First-principles data

Ba₂NiZn in R3m by PBEsol → N(E) within ~0.2 eV of E_F 0.786 states/eV per atom, mean magnitude of the group velocity on the Fermi surface 3.090 10⁵ m/s, G_Hill 7.09 GPa, VRH Young's modulus 18.82 GPa, elastic stiffness constant C11 41.46 GPa, elastic stiffness constant C12 21.53 GPa
YNiB2 in Amm2 by HSEsol → N(E) within ~0.2 eV of E_F 0.366 states/eV per atom, mean magnitude of the group velocity on the Fermi surface 3.890 10⁵ m/s
D019 Ti3Sn in P63/mmc by vdW-DF3-opt1 → N(E) within ~0.2 eV of E_F 1.089 states/eV per atom
LaPdGe2Si in I4mm by optB88-vdW → N(E) within ~0.2 eV of E_F 0.273 states/eV per atom
ScZrZn₄Ga₂ in P6̄m2 by r²SCAN → N(E) within ~0.2 eV of E_F 0.481 states/eV per atom
Co3PtN in Pm-3m by PBEsol → N(E) within ~0.2 eV of E_F 1.015 states/eV per atom, spin polarization P close to the Fermi level -63.80 %, G_Hill 116.6 GPa, VRH Young's modulus 305.2 GPa, elastic stiffness constant C11 460.6 GPa, elastic stiffness constant C12 169.2 GPa
Ca₃Ag₂ in Immm by AM05 → N(E) within ~0.2 eV of E_F 0.739 states/eV per atom
L12 TiIr₃, -1% (001) biaxial strain by r²SCAN → N(E) within ~0.2 eV of E_F 0.625 states/eV per atom, mean magnitude of the group velocity on the Fermi surface 5.075 10⁵ m/s, E_strained − E_unstrained 4.430 meV/atom, mean in-plane stress σ_∥ (positive = tensile) -4.984 GPa